First-principles data

compound & symmetry & case & theory & remark & result \\
\hline
cubic Si & Fd-3m, cubic & (111) cleavage through a layer of substitutional Te on Si sites, 1.95 Te atoms/nm² (1 per 4 primitive surface cells), charge-neutral supercell, cleaved between atomic layers 2.36 Å apart & DFT (r2SCAN) & - & maximum local magnetic moment at a rigid opening of 0.65 Å 0.14 μ_B; maximum local magnetic moment at a rigid opening of 0.9 Å 0.19 μ_B; maximum local magnetic moment at a rigid opening of 1.4 Å 0.23 μ_B; maximum local magnetic moment at a rigid opening of 2.2 Å 0.25 μ_B; maximum local magnetic moment at large rigid separation 0.26 μ_B \\
TaP & I41md & free-standing 0.57 nm thick (001) film, 4 atomic layers, unlike faces with the top one Ta-terminated & PBEsol on rescaled r2SCAN geometries & functionals differ widely on its moments & maximum magnetic moment per atomic site 0.27 μ_B; lowest signed atom-resolved magnetic moment (positive along the largest moment) 0.00 μ_B; sum of local magnetic moments per 4-atom cell 0.31 μ_B \\
hexagonal Ru & P6$_{3}$/mmc, hexagonal & free-standing (10-10) slab, 0.7 nm thick,, 6-layer slab, Ru-terminated on both sides with an as-cut outer interlayer spacing of 0.78 Å, ordered O adlayer on the top surface at 8.7 atoms/nm² & PBEsol on rescaled r2SCAN geometries & functionals differ widely on its moments & maximum magnetic moment per atomic site 0.17 μ_B; lowest signed atom-resolved magnetic moment (positive along the largest moment) 0.00 μ_B; sum of local magnetic moments per 7-atom cell 0.24 μ_B \\
tetragonal NbAs & I4$_{1}$md, tetragonal & free-standing (100) slab, 1.21 nm thick,, 7-layer slab & DFT (r2SCAN) & magnetic here, unlike the bulk, perhaps spuriously; functionals differ widely on its moments & maximum magnetic moment per atomic site 0.49 μ_B; lowest signed atom-resolved magnetic moment (positive along the largest moment) -0.20 μ_B; sum of local magnetic moments per 28-atom cell 0.70 μ_B \\
cubic Rh & Fm-3m, cubic & unsupported Ø 1.21 nm nanowire with [100] axial orientation, made, 32 atoms per unit cell & PBEsol on rescaled r2SCAN geometries & functionals differ widely on its moments & maximum magnetic moment per atomic site 0.00 μ_B \\
Co & P63/mmc & free-standing 0.61 nm diameter [2-1-10] nanowire, 7 atoms per repeat & RPBE on rescaled PBEsol geometries & - & maximum magnetic moment per atomic site 1.93 μ_B; lowest signed atom-resolved magnetic moment (positive along the largest moment) 1.76 μ_B; sum of local magnetic moments per 7-atom cell 13.02 μ_B \\
TiAl & P4/mmm & free-standing 0.63 nm diameter [001] nanowire, indices of the four-atom cell, 8 atoms per repeat, as Al4Ti4 & PBEsol on rescaled r2SCAN geometries & - & maximum magnetic moment per atomic site 1.02 μ_B; lowest signed atom-resolved magnetic moment (positive along the largest moment) -0.02 μ_B; sum of local magnetic moments per 8-atom cell 3.02 μ_B \\
W & Im-3m & free-standing 0.47 nm diameter [111] nanowire, 3 atoms per repeat & RPBE on rescaled r2SCAN geometries & functionals differ widely on its moments; a lower magnetic state may have been missed & maximum magnetic moment per atomic site 0.00 μ_B \\